Simulation summary

| compound | symmetry | case | functional | remark | result |
|---|---|---|---|---|---|
| Ba2CaSnS4 | P2/m | holes | HSE06 + SOC | - | thermopower at 300 K for a doping level of 1e+18 cm⁻³ 494 μV/K; thermopower at 300 K for a doping level of 1e+19 cm⁻³ 304 μV/K; thermopower at 300 K for a doping level of 1e+20 cm⁻³ 163 μV/K; thermopower at 300 K for a doping level of 1e+21 cm⁻³ 82 μV/K |
| rhombohedral LaBiO3 | R3c | n-type carriers | HSE06 + SOC | - | thermopower at 300 K for a doping level of 1e+18 cm⁻³ -653 μV/K; thermopower at 300 K for a doping level of 1e+19 cm⁻³ -455 μV/K; thermopower at 300 K for a doping level of 1e+20 cm⁻³ -263 μV/K; thermopower at 300 K for a doping level of 1e+21 cm⁻³ -95 μV/K |
| triclinic BaCu2GeSeS3 | P1 | n-type carriers | r2SCAN + SOC | The undoped crystal's own electrons and holes change the coefficient by 10 μV/K or more up to 10¹⁸ per cm³ at 900 K, and the second set's often at heavier doping and lower temperature too. Those values hang on the gap, and on giving electrons and holes the same relaxation time. r2SCAN usually makes a gap too narrow. HSE06 gives these bands a gap of 1.60 eV | thermopower at 300 K for a doping level of 1e+18 cm⁻³ -394 μV/K; thermopower at 300 K for a doping level of 1e+19 cm⁻³ -204 μV/K; thermopower at 300 K for a doping level of 1e+20 cm⁻³ -64 μV/K |
| BaTeS3 | Pnma | holes | r2SCAN + SOC | - | thermopower at 300 K for a doping level of 1e+18 cm⁻³ 618 μV/K; thermopower at 300 K for a doping level of 1e+19 cm⁻³ 421 μV/K; thermopower at 300 K for a doping level of 1e+20 cm⁻³ 229 μV/K; thermopower at 300 K for a doping level of 1e+21 cm⁻³ 77 μV/K |
| monoclinic BaAs2 | Pc | holes | HSE06 + SOC | - | thermopower at 300 K for a doping level of 1e+18 cm⁻³ 640 μV/K; thermopower at 300 K for a doping level of 1e+19 cm⁻³ 442 μV/K; thermopower at 300 K for a doping level of 1e+20 cm⁻³ 251 μV/K; thermopower at 300 K for a doping level of 1e+21 cm⁻³ 88 μV/K |
| cubic Sr2AuAs | Fm-3m | n-type carriers | r2SCAN + SOC | The undoped crystal's own electrons and holes change the coefficient by 10 μV/K or more up to 10¹⁸ per cm³ at 600 K and up to 10¹⁹ at 900 K, and the second set's often at heavier doping and lower temperature too. Those values hang on the gap, and on giving electrons and holes the same relaxation time. r2SCAN usually makes a gap too narrow. HSE06 gives these bands a gap of 0.72 eV | thermopower at 300 K for a doping level of 1e+18 cm⁻³ -510 μV/K; thermopower at 300 K for a doping level of 1e+19 cm⁻³ -315 μV/K; thermopower at 300 K for a doping level of 1e+20 cm⁻³ -142 μV/K; thermopower at 300 K for a doping level of 1e+21 cm⁻³ -50 μV/K |
| monoclinic Ba2AlTe4 | P21/m | holes | r2SCAN + SOC | The undoped crystal's own electrons and holes change the coefficient by 10 μV/K or more up to 10²⁰ per cm³ at 300 K, up to 10²¹ at 600 K and up to 10²¹ at 900 K, and the second set's often at heavier doping and lower temperature too. Those values, of which some even have their sign reversed, hang on the overlap, and on giving electrons and holes the same relaxation time. r2SCAN can close a real gap. HSE06 gives these bands no gap | thermopower at 300 K for a doping level of 1e+18 cm⁻³ -12 μV/K; thermopower at 300 K for a doping level of 1e+19 cm⁻³ -11 μV/K; thermopower at 300 K for a doping level of 1e+20 cm⁻³ 12 μV/K; thermopower at 300 K for a doping level of 1e+21 cm⁻³ 1 μV/K |
| cubic Dy3InC | Pm-3m | holes | HSE | - | thermopower at 300 K for a doping level of 1e+18 cm⁻³ -30 μV/K; thermopower at 300 K for a doping level of 1e+19 cm⁻³ -28 μV/K; thermopower at 300 K for a doping level of 1e+20 cm⁻³ 3 μV/K; thermopower at 300 K for a doping level of 1e+21 cm⁻³ 50 μV/K |